Computed values

We ran HSE06 on geikielite (magnesium titanate) (space group No. 148) and found that its calculated band gap Eg is 5.32 eV. In experiments on MgTiO3 (R-3), the band gap is 3.7 eV (298 K).
When lanthanum aluminum germanide (space group No. 109) is calculated with r2SCAN, the mass density is 5.61 g cm⁻³, the signed distance to the hull of all other phases (positive above) is -66 meV per atom, the cohesion energy is 4.61 eV/atom and the density of states at the Fermi energy is 0.11 per eV per atom.